First-principles data

Within r²SCAN, the (001) surface of Ba2MoO4 (I4/mmm) (remark: on (001), next to Ba and O) is found to have a r2SCAN H$_2$* dissociation barrier of 0.17 eV, a ΔE‡_diss from H$_2$(g) (r²SCAN) of 0.068 eV, an adsorption energy ΔE$_{ads}$ of H$_2$ dissociated into neighboring fragments, calculated with r2SCAN of -0.02 eV and a r2SCAN saddle-point energy for H$_2$ dissociation of 0.07 eV. Within r²SCAN, a Mg$_3$BiSb(11-20) slab (#156) (remark: on (11−20), next to Mg and Sb) is found to have a r2SCAN H$_2$* dissociation barrier of 0.86 eV, a ΔE‡_diss from H$_2$(g) (r²SCAN) of 0.704 eV, an adsorption energy ΔE$_{ads}$ of H$_2$ dissociated into neighboring fragments, calculated with r2SCAN of 0.29 eV and a r2SCAN saddle-point energy for H$_2$ dissociation of 0.70 eV. Within r²SCAN, a Cu$_2$RhO$_5$(10-1) slab (#15) (remark: on (10−1), next to O and Rh) is found to have a r2SCAN H$_2$* dissociation barrier of 0.42 eV, a ΔE‡_diss from H$_2$(g) (r²SCAN) of 0.343 eV, an adsorption energy ΔE$_{ads}$ of H$_2$ dissociated into neighboring fragments, calculated with r2SCAN of -0.88 eV and a r2SCAN saddle-point energy for H$_2$ dissociation of 0.34 eV. Within r²SCAN, a Ta$_4$N$_5$(001) slab (#87) (remark: on (001), next to N and Ta) is found to have a r2SCAN H$_2$* dissociation barrier of 0.60 eV, a ΔE‡_diss from H$_2$(g) (r²SCAN) of 0.374 eV, an adsorption energy ΔE$_{ads}$ of H$_2$ dissociated into neighboring fragments, calculated with r2SCAN of -0.31 eV and a r2SCAN saddle-point energy for H$_2$ dissociation of 0.37 eV. Within r²SCAN, the (010) surface of Cu2CdGeTe3Se (Cm) (remark: on (010), next to Cu) is found to have a r2SCAN H$_2$* dissociation barrier of 0.66 eV, a ΔE‡_diss from H$_2$(g) (r²SCAN) of 0.588 eV and a r2SCAN saddle-point energy for H$_2$ dissociation of 0.59 eV. Within r²SCAN, the (0001) surface of MoNiP2 (P63/mmc) (remark: on (0001), next to Ni) is found to have a r2SCAN H$_2$* dissociation barrier of 0.31 eV, a r2SCAN saddle-point energy for H$_2$ dissociation of -0.55 eV and an adsorption energy ΔE$_{ads}$ of H$_2$ dissociated into neighboring fragments, calculated with r2SCAN of -0.67 eV. a chalcopyrite MgSiP$_2$(110) slab (#122) was studied in r²SCAN (remark: on (110), next to Mg and P), where its r2SCAN H$_2$* dissociation barrier equals 0.67 eV, its ΔE‡_diss from H$_2$(g) (r²SCAN) equals 0.525 eV, its adsorption energy ΔE$_{ads}$ of H$_2$ dissociated into neighboring fragments, calculated with r2SCAN equals 0.52 eV and its r2SCAN saddle-point energy for H$_2$ dissociation equals 0.53 eV. a Bi$_2$WO$_4$(TeO$_3$)$_2$(100) slab (#15) was studied in r²SCAN (remark: on (100), nearest to O), where its r2SCAN H$_2$* dissociation barrier equals 1.06 eV, its ΔE‡_diss from H$_2$(g) (r²SCAN) equals 1.004 eV and its r2SCAN saddle-point energy for H$_2$ dissociation equals 1.00 eV. The (010) surface of ScHf2N3 (Immm) was studied in r²SCAN (remark: on (010), next to Hf and N), where its r2SCAN H$_2$* dissociation barrier equals 0.66 eV, its ΔE‡_diss from H$_2$(g) (r²SCAN) equals 0.557 eV, its adsorption energy ΔE$_{ads}$ of H$_2$ dissociated into neighboring fragments, calculated with r2SCAN equals 0.34 eV and its r2SCAN saddle-point energy for H$_2$ dissociation equals 0.56 eV. Within r²SCAN, the (112) surface of MoMn2B4 (Immm) (remark: on (112), next to B and Mn) is found to have a r2SCAN H$_2$* dissociation barrier of 0.37 eV, a ΔE‡_diss from H$_2$(g) (r²SCAN) of 0.24 eV and a r2SCAN saddle-point energy for H$_2$ dissociation of 0.24 eV. Within r²SCAN, the (110) surface of Ca2ZrO4 (P4122) (remark: on (110), next to Ca and O) is found to have a r2SCAN H$_2$* dissociation barrier of 0.26 eV, a ΔE‡_diss from H$_2$(g) (r²SCAN) of 0.129 eV, an adsorption energy ΔE$_{ads}$ of H$_2$ dissociated into neighboring fragments, calculated with r2SCAN of 0.04 eV and a r2SCAN saddle-point energy for H$_2$ dissociation of 0.13 eV. Within r²SCAN, a Ni$_5$O$_6$(10-1) slab (#12) (remark: on (10−1), next to Ni and O) is found to have a r2SCAN H$_2$* dissociation barrier of 0.81 eV, a ΔE‡_diss from H$_2$(g) (r²SCAN) of 0.596 eV, an adsorption energy ΔE$_{ads}$ of H$_2$ dissociated into neighboring fragments, calculated with r2SCAN of 0.00 eV and a r2SCAN saddle-point energy for H$_2$ dissociation of 0.60 eV. a Sc$_3$ZnO(100) slab (#221) was studied in r²SCAN (remark: on the Sc2O side of (100), next to Sc), where its r2SCAN H$_2$* dissociation barrier equals 0.25 eV, its adsorption energy ΔE$_{ads}$ of H$_2$ dissociated into neighboring fragments, calculated with r2SCAN equals -1.81 eV and its r2SCAN saddle-point energy for H$_2$ dissociation equals -0.14 eV.